We ran DFT (PBEsol) on Ti3CoIr2Al6 (Cmmm) (remark: doubtful: it relaxed to a cell whose proportions differ from the given one's by over 8%) and found that its volume is 14.3 Å³ per atom. We ran DFT (PBEsol) on InGaBP3 (Cm) and found that its volume is 18.3 Å³ per atom. When Sc6Sn2O (P-3m1) is calculated with MACE-MPA-0 (machine-learned potential), the volume is 20.1 Å³ per atom. When Li2LaInTe4 (P2/m) is calculated with DFT (r2SCAN), the volume is 29.8 Å³ per atom.